First-principles data

r2SCAN with HSE06 band edges gives a gallium-on-silicon substitution (Ga(Si)) in alpha-quartz silicon(IV) oxide (space group P3₂21) (remark: further charges may be stable) a unpaired electrons (charge 0) of 1 and a unpaired electrons (charge -1) of 0.00. r2SCAN with HSE06 band edges gives a phosphorus antisite on the indium site (P(In)) in In₃GaP₄ (space group P4̄3m) a unpaired electrons (charge +2) of 0.00, a unpaired electrons (charge +1) of 1 and a unpaired electrons (charge 0) of 0.00.